r2SCAN+rVV10 predicts that a CuGaP2Se6 monolayer isostructural with monolayer CuInP2S6 (polar-start relaxation, P pointing up) (remark: this method missed its lab check; another form is lower than the polar one) has a z of the mobile cation relative to the layer's middle of 1.250 angstrom. DFT (PBEsol) gives an AgSbP2Se6 monolayer isostructural with monolayer CuInP2S6 (P↓, relaxed from a polar initial configuration) (remark: the same calculation in r2SCAN+rVV10 missed its lab check) a z of the mobile cation relative to the layer's middle of 0.512 angstrom.